First-principles data

| Formula | Functional | RA [fΩ m²] |
|---|---|---|
| a (10-11) grain boundary in Ru with C in hole 1 | LDA (CP2K, on a learned potential's structure) | 0.636 |
| Σ13(134) boundary in copper decorated with oxygen at interstitial void 1 | LDA (SIESTA, on a learned potential's structure, single-ζ) | 0.56 |
| a Σ7(123) grain boundary in Mo with C in hole 1 | r2SCAN (CP2K, on a learned potential's structure, mesh ang: 30, transmission mesh ang: 130) | 0.846 |
| (11-22) ruthenium grain boundary | LDA (CP2K, unrelaxed, basis: double-ζ polarised, mesh ang: 28, reach ang: 12, transmission mesh ang: 130) | 0.401 |
| Σ13(320) boundary in iridium decorated with carbon at interstitial void 1 | LDA (CP2K, on a learned potential's structure) | 0.446 |
| S-segregated Σ5(310) GB of Mo (2-fold cell, interstitial position 3) | LDA (CP2K, on a learned potential's structure) | 0.882 |
| Cu Σ9(114) GB (form II) + S_Cu (loose site) | r2SCAN (CP2K, on a learned potential's structure, mesh ang: 28, transmission mesh ang: 130) | 0.495 |
| Cu Σ5(210) grain boundary | LDA (SIESTA, on a learned potential's structure, single-ζ) | 0.14 |
| Mo Σ7(123) GB + V_Mo (loose site) + V_Mo (tight site) | LDA (SIESTA, on a learned potential's structure, single-ζ) | 0.737 |
| Rh Σ11(113) grain boundary with Si substituted at the tight site | r2SCAN (CP2K, on a learned potential's structure, mesh ang: 28, transmission mesh ang: 130) | 0.709 |
| a (10-12) grain boundary in Ru with S in hole 1 and O in hole 3 | r2SCAN (our DFT code, on a learned potential's structure, cutoff ev: 500, lead ang: 30, mesh ang: 28, transmission mesh ang: 130) | 0.92 |
| a (10-12) grain boundary in Ru with O in hole 1 | r2SCAN (our DFT code, on a learned potential's structure) | 0.713 |
| a Σ27(115) grain boundary in Cu with C in hole 1, in a 2-fold cell | r2SCAN (CP2K, on a learned potential's structure, mesh ang: 28, transmission mesh ang: 130) | 0.393 |
| a Σ9(221) grain boundary in Ir with F for its roomy atom | LDA (CP2K, on a learned potential's structure) | 0.843 |
| Σ19(331) boundary in iridium with oxygen replacing the host atom at the spacious site | LDA (CP2K, on a learned potential's structure) | 0.852 |
| Mo Σ13(134) GB with co-segregated interstitial O (site 1) and interstitial C (site 3) | LDA (CP2K, on a learned potential's structure) | 1.147 |
| (10-12) grain boundary in Ru with S substituted at the large-volume site | LDA (CP2K, on a learned potential's structure) | 0.697 |
| Σ17(223) grain boundary in Co with N at interstitial site 1 | r2SCAN (our DFT code, mesh ang: 32, transmission mesh ang: 130) | 0.919 |
| Σ = 5 (310) boundary in molybdenum containing oxygen in interstitial void 1 | r2SCAN (our DFT code, on a learned potential's structure) | 1.000 |